DFT results

| Crystal | Functional | Remark | Log10 of an upper bound on the rate constant in cm³ molecule⁻¹ s⁻¹ (100 °C, high-pressure limit) | Log10 of an upper bound on the rate constant in cm³ molecule⁻¹ s⁻¹ (200 °C, high-pressure limit) | Log10 of an upper bound on the rate constant in cm³ molecule⁻¹ s⁻¹ (300 °C, high-pressure limit) | Log10 of an upper bound on the rate constant in cm³ molecule⁻¹ s⁻¹ (400 °C, high-pressure limit) |
|---|---|---|---|---|---|---|
| MoOCl3 + H2O2 → MoO(OOH)Cl2 + HCl (gas-phase protonolysis) | collision-limit rate theory on ωB97M-V//ωB97X-D3(BJ) | this method missed its lab check on rates; no saddle was found, and the real rate may be far lower; a second search found a slower path, over a saddle | -9.4 | -9.5 | -9.5 | -9.6 |